Calculated properties

At the PBEsol on HSE06 geometries level, a B–Ti defect pair (B_Si–Ti_Hf) in HfSiO₄ (hafnium silicate) (I4₁/amd, no. 141) (charge 0, spin 1/2, about Cs symmetry, nucleus: Ti with 8 O at 1.98 to 2.28 Å, part of the defect, 2.03 Å from the atom with the most spin) (remark: transition-metal guests' couplings missed their lab check; a lower, rearranged state exists; the orbital term is left out, and may be large) shows a dipolar hyperfine constant T for ⁴⁷Ti (A∥ = a_iso + 2T) of 0.21 MHz.

At the r2SCAN meta-GGA level, an O atom (bonded to 1 In and 2 Ga; 3.24 Å from the defect) at an O vacancy (charge 0; the missing O was bonded to 1 In and 2 Ga; nearest metals Ga at 1.7 Å, In at 1.8 Å, Ga at 2.4 Å, Ga at 3.4 Å and Ga at 3.4 Å) in amorphous indium gallium oxide with an atomic In:Ga ratio of 1:2 (remark: such values missed their lab check; a learned potential made the glass; it may ionize in a larger cell) shows a ¹⁷O NMR quadrupolar coupling parameter C_Q of 4.16 MHz and an EFG tensor asymmetry of 0.55.

At the r2SCAN+rVV10//rev-vdW-DF2 level, solid Mo(C5H8N2)(CO)5 (C5H8N2 has SMILES Cn1[c-][n+](C)cc1) (molecular crystal, space group Cc, 4 formula units per primitive cell, hypothetical packing copied from the Cr analogue) (remark: the same calculation in rev-vdW-DF2 missed its lab check on differences between like compounds) shows a sublimation energy excluding zero-point and thermal contributions of 120.5 kJ mol⁻¹ and a heat of sublimation at 298 K of 115.1 kJ mol⁻¹.

According to HSE06 hybrid DFT, Ca migration by the vacancy mechanism in MgO (Fm-3m) (path: the lowest for long-range travel, on Mg's site, paired with a vacancy of Mg, charge -2) (remark: not checked against measurements) has an activation barrier for hopping of 2.32 eV, a migration volume ΔVm = ∂Em/∂P of 3.0 Å^3, a strain derivative of the migration barrier for biaxial strain in the (001) plane (tensile positive), minimum over orientations of -152 meV/%, a strain derivative of the migration barrier for biaxial strain in the (001) plane (tensile positive), maximum over orientations of 12 meV/%, a min. dE_m/dε over orientations (uniaxial stress ∥ [110], tensile ε > 0) of -212 meV/% and a (∂Em/∂ε)_max over orientations, uniaxial stress along [110], tension positive of 66 meV/%.